Computed values

monoclinic hafnium oxide (space group P2$_1$/c), P$_\text{O}$ center, on the O site with 4 Hf neighbours at a mean 2.20 Å, net spin 0 μB at charge +5 and 1 μB at charge +4, in a metastable form at charge +5
functional: HISS
remark: it has rearranged away from the named sites; one charge is never the lowest (negative U); an unsure charge correction
total mass-weighted distortion ΔQ (+5/+4): 6.81 amu^½ Å
ΔR$_{max}$ between charge states +5 and +4: 0.87 Å

β-silicon nitride, (Va$_\text{N}$–Si$_\text{N}$) defect complex, on the N site with 3 Si neighbours at a mean 1.73 Å and the N site with 3 Si neighbours at a mean 1.74 Å, net spin 1 μB at charge +1 and 0 μB at charge 0, in a metastable form at charge +1
functional: DD-r2SCAN
total mass-weighted distortion ΔQ (+1/0): 1.77 amu^½ Å
ΔR$_{max}$ between charge states +1 and 0: 0.17 Å

silicon-I, Ni$_\text{Si}$ center, net spin 1 μB at charge +1 and 0 μB at charge 0
functional: HISS
remark: the spin is unsure
total mass-weighted distortion ΔQ (+1/0): 2.99 amu^½ Å
ΔR$_{max}$ between charge states +1 and 0: 0.19 Å

wurtzite GaN (space group P63mc), vacancy of N, net spin 0 μB at charge +1 and 1 μB at charge 0
functional: DD-r2SCAN
total mass-weighted distortion ΔQ (+1/0): 2.97 amu^½ Å
ΔR$_{max}$ between charge states +1 and 0: 0.16 Å

4H-silicon carbide, (Va$_\text{C}$–Va$_\text{C}$) defect complex, on the quasi-cubic site of C and the quasi-cubic site of C, net spin 1 μB at charge -1 and 0 μB at charge -2
functional: HSE06
total mass-weighted distortion ΔQ (-1/-2): 1.97 amu^½ Å
ΔR$_{max}$ between charge states -1 and -2: 0.24 Å

α-quartz silica (space group P3$_2$21), B$_\text{Si}$ center, net spin 2 μB at charge +1 and 1 μB at charge 0, in a metastable form at charge +1
functional: HISS
remark: the same atoms are lower as another defect
total mass-weighted distortion ΔQ (+1/0): 4.05 amu^½ Å
ΔR$_{max}$ between charge states +1 and 0: 0.57 Å